First-principles data

Task: estimate the r²SCAN result for Rh5Ge3 (space group Pbam).
Answer: calculated band gap 0.00 eV
Experimentally, it has a band gap of 0 eV (a metal, no gap).

Q: What does r²SCAN give for the (120) surface of MoMn2C (space group Pnma)?
A: The γ_surf is 2.34 J/m².

Q: What does r²SCAN give for BaLaSbO5 (space group P-1)?
A: The atomic volume is 16.3 Å^3/atom.

Q: What does r²SCAN give for CuZn9O10 (space group P1)?
A: The density is 5.73 g cm⁻³, the formation energy with respect to competing phases is 42 meV atom⁻¹ and the E_coh per atom is 3.79 eV per atom.

Q: What does r2SCAN+rVV10 give for ScAlNb2Te6 (space group P3m1)?
A: The atomic volume is 28.3 Å^3/atom.

Q: What does r2SCAN+U give for Lu2CuFeO5 (space group R3m)?
A: The shear elastic modulus is 46 GPa and the modulus of elasticity in tension is 126 GPa.

Q: What does r²SCAN give for Sr3TaO5 (space group Immm)?
A: The enthalpy of formation is -2.99 eV per atom.

Task: estimate the r²SCAN result for Y8CrCo15 (space group R-3m).
Answer: enthalpy of formation -0.06 eV per atom

Q: What does r²SCAN give for Tl2Hg2Te3 (space group R-3m)?
A: The net magnetic moment μ is 0.00 μB per atom.

Q: What does r2SCAN+rVV10 give for Co3Ag3Sb4 (space group Pm) (spin polarization neglected)?
A: The atomic volume is 17.8 Å^3/atom.

Q: What does r²SCAN give for YSbO4 (space group P2/c)?
A: The atomic volume is 12.6 Å^3/atom.

Q: What does HSE give for AlVO3 (space group R32)?
A: The calculated direct band gap is 2.54 eV, the density is 4.50 g cm⁻³ and the formation energy with respect to competing phases is 37 meV atom⁻¹.

Task: estimate the r2SCAN+U result for La7Ti4OsO21 (space group P-3c1).
Answer: atomic volume 12.6 Å^3/atom

Q: What does r²SCAN give for Rb3Ba7Ni5Ir5O30 (space group P3m1) (remark: the magnetic order is undecided)?
A: The max. atomic moment is 1.77 Bohr magnetons, the μ0M is 0.35 T and the Fermi-level spin polarization magnitude is 100 %.

Task: estimate the r²SCAN result for a Pd2GaAs(011) slab (space group Pmn21).
Answer: γ_surf 1.06 J/m²

Task: estimate the r²SCAN result for a LuTaRu4Sn2(101) slab (space group I41/amd).
Answer: γ_surf 2.21 J/m²

Task: estimate the r²SCAN result for Sn3Si (space group P-3).
Answer: density 5.13 g cm⁻³, formation energy with respect to competing phases 68 meV atom⁻¹, E_coh per atom 3.54 eV per atom and DOS at the Fermi level 0.13 per eV per atom

Q: What does r²SCAN give for Ca3SnO4 (space group P21/m)?
A: The atomic volume is 14.7 Å^3/atom.

Task: estimate the r²SCAN result for Ta2Ru (space group I4/mmm) (spin polarization neglected).
Answer: atomic volume 16.5 Å^3/atom

Q: What does r²SCAN give for PtAu2O5 (space group Imma)?
A: The atomic volume is 14.6 Å^3/atom.

Q: What does r²SCAN give for La2BiS (space group P63/mmc)?
A: The net magnetic moment μ is 0.00 μB per atom.

Task: estimate the r²SCAN result for β-Ga2O3 (space group C2/m).
Answer: density 5.93 g cm⁻³, formation energy with respect to competing phases -335 meV atom⁻¹ and E_coh per atom 4.93 eV per atom
Experimentally, it has a density of 5.88 g/cm³ (beta) and a cohesive energy of 4.94 eV per atom (heats of formation).

Task: estimate the r²SCAN result for RbAgFeF6 (space group Imma).
Answer: enthalpy of formation -2.30 eV per atom

Q: What does r2SCAN+rVV10 give for Pb2ZrO4 (space group P42/mbc) (spin polarization neglected)?
A: The atomic volume is 17.9 Å^3/atom.

Task: estimate the r2SCAN+rVV10 result for SnGeO (space group R-3m).
Answer: atomic volume 22.3 Å^3/atom

Task: estimate the r²SCAN result for ReMnGe2 (space group P21).
Answer: atomic volume 14.4 Å^3/atom

Q: What does r²SCAN give for Ti5TaC5 (space group C2/m)?
A: The net magnetic moment μ is 0.00 μB per atom.

Task: estimate the r²SCAN result for Ta4NiH5 (space group Pbcm).
Answer: shear elastic modulus 55 GPa and modulus of elasticity in tension 150 GPa

Task: estimate the r²SCAN result for Na2AgO2 (space group Immm).
Answer: enthalpy of formation -1.00 eV per atom

Q: What does r²SCAN give for SrAuSnF7 (space group P2/m)?
A: The atomic volume is 15.5 Å^3/atom.

Task: estimate the r²SCAN result for MgBe4O5 (space group R3m).
Answer: net magnetic moment μ 0.00 μB per atom

Q: What does r2SCAN+rVV10 give for Cu2GaAl3P2Se4 (space group C2)?
A: The enthalpy of formation is -0.68 eV per atom.